Simulation summary

We ran r²SCAN with HSE06 band edges on interstitial H in LiTiF5 (space group C2/c) and found that its number of unpaired electrons (q = +1) is 0.00, its number of unpaired electrons (q = 0) is 1 and its number of unpaired electrons (q = -1) is 0.00.